Calculated properties

At the ωB97M-V//ωB97X-D3(BJ) level, the F⁻ + SiFI2 dissociation channel of isolated SiF2I2⁻ (remark: not checked against measurements) shows a reaction energy for dissociation at 0 K of 4.49 eV. At the ωB97M-V//ωB97X-D3(BJ) level, I atom loss from gas-phase ZrOI⁻ to give ZrO⁻ (remark: not checked against measurements; spin-contaminated) shows a reaction energy for dissociation at 0 K of 3.80 eV. According to ωB97M-V//ωB97X-D3(BJ), the SF⁺ + O dissociation pathway of isolated SOF⁺ (remark: not checked against measurements) has a reaction energy for dissociation at 0 K of 5.77 eV. At the ωB97M-V//ωB97X-D3(BJ) level, the IrHF⁺ + H dissociation pathway of isolated IrH2F⁺ (remark: not checked against measurements) shows a reaction energy for dissociation at 0 K of 3.00 eV.